Computed values

Calculations on AsBiNa$_{2}$Zn$_{2}$ (P$\bar{4}$m2, tetragonal) with SevenNet-l3i5 (machine-learned potential) yield a minimum optical phonon frequency ω$_{min}$ at the Γ point (imaginary modes negative) of 38.20 cm-1.
Calculations on Fe$_{2}$Ni$_{5}$Pd$_{2}$ (C2/m, monoclinic) (+3% biaxial strain in (010), no Poisson relaxation) with r²SCAN yield a total magnetic moment per atom of 1.18 μB/atom.
With PBEsol, we obtain for LiYbO2 (R-3m) a θ$_{D}$ from elastic constants of 376.6 K.
With HSE06, we obtain for CsRb3Gd4S8 (R-3m) a B$_{0}$ of 43 GPa.